Compound, Case, Method, Remark, Result
amorphous Al2O3 with 7.2 OH per nm², "C atom (in a molecule with no bond to the surface; bonded to H, 2 C and Ru; one of 5 alike) of intact adsorbed (2,4-dimethylpentadienyl)(ethylcyclopentadienyl)ruthenium, coverage 0.90 per nm²", PBEsol ΔSCF on r2SCAN+rVV10 geometries, "its lab check passed, but had no case like this; one small patch, and a learned potential made the glass; the surface is metastable, as it has a lower form", "C 1s core-level binding energy (CLBE, from the surface's pre-adsorption vacuum level, aligned to one measured peak) 289.70 eV"
sublimation Ga2(C11H23NO3)2(Me)2(s) → Ga2(C11H23NO3)2(Me)2(g) (C11H23NO3 has SMILES COCCN(CC(C)(C)[O-])CC(C)(C)[O-]), "molecular crystal, space group P-1, 1 formula unit per primitive cell, hypothetical packing copied from the Al analogue", rev-vdW-DF2, "this method missed its lab check on differences between like compounds; probably too high, as the crystal has no thermal expansion or disorder", entropy of sublimation at 298 K and 1 bar 307 J/(mol K)